compound  system  theory  remark  ε_xx^∞ (x ⊥ c)  optical dielectric constant along the c-axis
wurtzite-structure GaN containing 16.7 at.% calcium and 16.7 at.% titanium relative to total cations  stress-free, one quasi-random Ga32Ca8Ti8N48 cell  DFT (PBEsol)  the same calculation in r2SCAN+rVV10 missed its lab check  6.60  6.78
wurtzite-structure GaN with 8.33% of its cation sites occupied by Sc  (0001) film at -3% biaxial strain, one quasi-random Ga44Sc4N48 cell  r2SCAN meta-GGA  the same calculation in r2SCAN+rVV10 missed its lab check  5.31  5.68
wurtzite-structure AlN containing 8.33 at.% strontium and 8.33 at.% hafnium relative to total cations  stress-free, one quasi-random Al40Sr4Hf4N48 cell  HSE06 hybrid DFT  the same calculation in r2SCAN+rVV10 missed its lab check  4.54  4.74
w-Al0.75Sc0.25N with 6.25% Zr and 2.08% compensating vacancies on the cation sublattice  (0001) film at +1% biaxial strain, one quasi-random Al32Sc12Zr3N48 cell  DFT-LDA  the same calculation in r2SCAN+rVV10 missed its lab check  5.46  5.86